Simulation summary

## HfTiAuCu intermetallic [P4mm], (110) facet, 6.9 Å thin film
r²SCAN+SOC results
density of states N(E) averaged over approximately EF ± 0.2 eV: 0.728 states/eV per atom